Simulation summary

r2SCAN+rVV10 gives the reaction P-O + HBr → P-Br + H-O of one molecule with one P-O bond in BPSG with an atomic ratio B:P:Si = 3:2:14 (modeled as Si28B6P4O75) (at one 1.56 Å bond picked as typical, with the attacked P bonded to 4 O, and the leaving O to 1 P and 1 Si at an angle of 138° to the bond, before the molecule comes) (remark: the glass is a bond-switching model) a Bader charge on P at the site of attack of 3.77 e and a Bader charge q(O) of the leaving atom of -1.59 e.